First-principles data

[r2SCAN meta-GGA] a-InGaO (In:Ga = 1:2), O atom (neighbours Ga at 1.82 Å (which has 4 O), Ga at 1.89 Å (5 O), Ga at 1.99 Å (5 O); 2.56 Å from the defect) at interstitial H (charge -1; as H on metal; nearest metals Ga at 1.5 Å, Ga at 2.5 Å, Ga at 3.0 Å, Ga at 3.1 Å and Ga at 3.3 Å) (remark: not checked against measurements; a learned potential made the glass; usually not the lowest form at this charge; without the cell's charged background, about 0.2 eV higher per unit of positive charge; with the core hole its sign may differ): initial-state O 1s binding-energy shift (relative to its element's mean in the defect-free film) = -0.43 eV, initial-state O 1s binding-energy shift (relative to the same atom without the defect) = -0.60 eV
[rev-vdW-DF2] Al(acac)Cl adsorbed on Al/Cu-terminated η2-CuAl(001) (axes b < c < a), acac: acetylacetonate: net Bader charge on the adsorbate = -1.12 e, work function change on adsorption (one adsorbate per 1.23 nm²) = 0.23 eV, highest harmonic wavenumber of the adsorbate = 3066 cm-1
[r2SCAN meta-GGA] a-InZnO (In:Zn = 5:1), O atom (bonded to 3 In; to 4 In without the defect; 2.60 Å from the defect) at an O vacancy (charge +2; the missing O was bonded to 4 In; nearest metals In at 2.4 Å, In at 2.4 Å, In at 2.6 Å, In at 2.7 Å and In at 3.6 Å) (remark: such values missed their lab check; a learned potential made the glass): quadrupole coupling C_Q of ¹⁷O = 5.12 MHz, field-gradient asymmetry η = 0.35
[RPBE on r2SCAN geometries] ScAl (Pm-3m), Co solute, chemical potentials bounded by the elemental phases or spontaneous vacancy formation, competing compounds not considered (remark: the same calculation in r2SCAN missed its lab check; may not be converged with the cell's size; this route is in doubt): equilibrium activation energy of diffusion by Sc vacancies, from its most stable site (Sc-rich) = 3.68 eV, equilibrium activation energy of diffusion by Sc vacancies, from its most stable site (Al-rich) = 1.36 eV
[transition-state theory on r2SCAN+rVV10] a single W adatom on Ru(0001) with Ge in a quarter of its top layer (remark: not checked against measurements; the slab's magnetism may be an artefact; the added element's arrangement is assumed; the prefactor is assumed, and may be tenfold off): rate per path of exchange with a surface atom (25 °C) = 1.3e-05 s⁻¹, rate per path of exchange with a surface atom (100 °C) = 0.060 s⁻¹, rate per path of exchange with a surface atom (250 °C) = 930 s⁻¹, rate per path of exchange with a surface atom (400 °C) = 210000 s⁻¹
[HSE06 hybrid DFT] wurtzite GaN (P6_3mc), Ag incorporated on the Ga sublattice (Ag_Ga), charge +1, spin 3/2, about C3v symmetry, nucleus: Ga with 4 N at 1.93 to 1.96 Å, 3.24 Å from the atom with the most spin, mean of 3 alike (remark: the isotropic part lacks core polarization): principal ⁶⁹Ga hyperfine value (smallest in size) = -21.0 MHz, principal ⁶⁹Ga hyperfine value (middle in size) = -23.1 MHz, principal ⁶⁹Ga hyperfine value (largest in size) = -23.5 MHz
[LAK on r2SCAN geometries] a-InGaO (In:Ga = 1:5), Ga atom (neighbours O at 1.86, 1.87, 1.93, 1.95 and 2.17 Å; nearest metal Ga at 2.86 Å; 4.17 Å from the defect) at an O vacancy with one H 2.1 Å away (charge 0; as H on metal; the missing O was bonded to 3 Ga; the metals nearest to the vacant site are Ga at 1.7 Å, Ga at 2.2 Å, Ga at 2.4 Å, Ga at 3.2 Å and Ga at 3.4 Å) (remark: a learned potential made the glass; this form is never the stable one in HSE06): net s spin on the atom (in its PAW sphere) = 0.002 electrons, net p spin on the atom (in its PAW sphere) = 0.001 electrons, net d spin on the atom (in its PAW sphere) = 0.001 electrons
[PBEsol on r2SCAN geometries] OsAl (Pm-3m), Be on Os's site, rich limits set by the pure elements or spontaneous vacancies, ignoring other compounds (remark: not checked against measurements): solution energy (Os-rich, Be from bulk Be) = 0.72 eV, solution energy (Al-rich, Be from bulk Be) = 0.01 eV